Task: estimate the r²SCAN result for intermetallic PrPt (space group No. 63).
Answer: heat of formation -1.2 eV atom⁻¹
Measurements on it find a formation enthalpy of -206.9 kJ/mol (298 K, high temperature calorimetry).